Simulation summary

1. a free-standing (011) film of 8 cation layers cut from polar orthorhombic (Pca21) Hf0.5Zr0.5O2, polar axis c, Hf and Zr in alternate planes, with 3 HCl taken up on each face per 37 Å² cell: r2SCAN+rVV10 (remark: not checked against measurements; includes the effect of the field from its faces' net charge; it may have no barrier to the lower form; rough, as the bare film leaves this phase; only metastable) reaction energy per HCl taken up by the bare film (negative if exothermic) -1.223 eV
2. unsupported 8-cation-layer (001) slab cleaved from ferroelectric o-ZrO2 (Pca21), polar axis c, with 1 × (F⁻ added on the positive face and O replaced by F on the negative face) per 27 Å² cell: r2SCAN on r2SCAN+rVV10 geometries (remark: not checked against measurements; rough, as the bare film leaves this phase) E(modified film + released H2O) − E(bare film + consumed HF), per pair of charges added to the faces -1.703 eV
3. a free-standing (001) film of 4 cation layers cut from polar orthorhombic (Pca21) HfO2, polar axis c, with 2 H2O taken up on each face and 1 × (H⁺ taken off on the positive face and H⁺ added on the negative face) per 26 Å² cell: PBEsol on r2SCAN+rVV10 geometries (remark: not checked against measurements; rough, as the bare film leaves this phase) cumulative H2O adsorption energy per cell on the initially bare film (negative if energetically favoured) -6.286 eV